crystal & space group & case & method & remark & result \\
\hline
c-In2O3 & - & tungsten atom occupying an indium lattice site, In position of site symmetry C2, defect charge +3 & DFT (r2SCAN) & - & distance from W to O (the 4 nearest O) 1.88 Å; stretching force constant between W and O (the 4 nearest O) 16.0 eV/Å²; distance from W to O (the 5th to 6th nearest O) 2.11 Å; stretching force constant between W and O (the 5th to 6th nearest O) 2.1 eV/Å² \\
ZnInGaO4 & #160 & tungsten atom occupying an indium lattice site, ordered cell, defect charge +3 & hybrid DFT (HSE06) & its small supercell probably lowers the symmetry & distance from W to O (the 6th nearest O) 2.01 Å; stretching force constant between W and O (the 6th nearest O) 2.6 eV/Å² \\
β-Ga2O3 & #12 & tungsten atom occupying a gallium lattice site, defect with net charge +3 on a six-coordinate (octahedral) Ga site & DFT (r2SCAN) & - & distance from W to O (the 2 nearest O) 1.85 Å; stretching force constant between W and O (the 2 nearest O) 19.2 eV/Å²; distance from W to O (the 3rd nearest O) 1.92 Å; stretching force constant between W and O (the 3rd nearest O) 11.2 eV/Å²; distance from W to O (the 4th nearest O) 1.94 Å; stretching force constant between W and O (the 4th nearest O) 10.2 eV/Å² \\
monoclinic HfO2 & #14 & tungsten atom occupying a hafnium lattice site, charge state +2 & DFT (r2SCAN) & - & distance from W to O (the nearest O) 1.87 Å; stretching force constant between W and O (the nearest O) 15.8 eV/Å²; distance from W to O (the 2nd nearest O) 1.89 Å; stretching force constant between W and O (the 2nd nearest O) 12.0 eV/Å²; distance from W to O (the 3rd nearest O) 1.97 Å; stretching force constant between W and O (the 3rd nearest O) 8.1 eV/Å² \\